Computed values

magnesium manganese boride (MgMn2B6) in Immm, no. 71 was studied in r2SCAN + SOC, where its orbital moments (spins along b, Mn) equals 0.010 μB and its orbital moments (spins along c, Mn) equals -0.004 μB. Within r2SCAN + SOC, BaMn(PO4)2 in P-3 is found to have an orbital moments (spins along c, Mn) of -0.016 μB and an orbital moments (spins along a, Mn) of -0.016 μB. Within r2SCAN + SOC, quaternary Heusler CoFeGaMn is found to have an orbital moments (spins along [1 −1 1], Mn) of 0.009 μB, an orbital moments (spins along [1 −1 1], Fe) of 0.053 μB, an orbital moments (spins along [1 −1 1], Ga) of -0.004 μB, an orbital moments (spins along [110], Mn) of 0.019 μB and an orbital moments (spins along [110], Fe) of 0.051 μB. Mn2VCl6 in C2/m was studied in r2SCAN + SOC, where its orbital moments (spins along b, Mn) equals 0.005 μB, its orbital moments (spins along [−0.64 0 1], Mn) equals 0.005 μB and its orbital moments (spins along [−0.64 0 1], V) equals -0.023 μB. intermetallic NbWMn4 in F-43m, no. 216 was studied in r2SCAN + SOC, where its orbital moments (spins along b, Mn) equals 0.018 μB and its orbital moments (spins along c, Mn) equals 0.008 μB. intermetallic NbMnAl in Imma, no. 74 was studied in r2SCAN + SOC, where its orbital moments (spins along b, Mn) equals 0.003 μB and its orbital moments (spins along c, Mn) equals 0.005 μB. Within r2SCAN + SOC, C14 Fe2Ta is found to have an orbital moments (spins along c, Ta) of 0.005 μB and an orbital moments (spins along a, Ta) of 0.008 μB. Within r2SCAN + SOC, scandium cobalt phosphide (ScCo2P2) in I4/mmm, no. 139 is found to have an orbital moments (spins along c, Sc) of 0.006 μB, an orbital moments (spins along c, Co) of 0.026 μB, an orbital moments (spins along a, Sc) of 0.009 μB and an orbital moments (spins along a, Co) of 0.013 μB.